Q: What does PBEsol give for UCuGe [P-6m2]?
A: The magnetic moment is 0.83 μ_B/atom.

Q: What does HSE06 give for Cu2GaAsSe4 [I-4, no. 82]?
A: The ρ_calc is 5.205 g/cm3, the mean nearest-neighbour (NN) spacing is 2.456 angstrom, the cell length a is 5.727 angstrom, the length of lattice vector c is 11.43 angstrom and the average of the 4 shortest interatomic distances from the Cu site is 2.443 angstrom.

Task: estimate the BLYP+D3(BJ) result for Mg2SnS4 [I-42m, no. 121].
Answer: hole effective mass m_h* harmonically averaged over directions 0.820 m_0, Hill-averaged shear modulus G_H 15.09 GPa, Hill Young's modulus E_H 39.56 GPa, elastic modulus C11 42.24 GPa and elastic modulus C12 25.50 GPa

Task: estimate the PET-MAD-S 1.6 (machine-learned potential) result for Cd5S2SeTe2 [R-3m, no. 166].
Answer: bulk modulus 63 GPa